Computed values

At the derived from a calculation of effective masses (r2SCAN on HSE06+D3's structure, without spin-orbit coupling) level, monoclinic HfS3 (space group P21/m) shows a lightest in-plane electron effective mass (r2SCAN) of 0.28 m_0 and a ratio of maximum to minimum in-plane electron effective mass in r2SCAN of 3.9.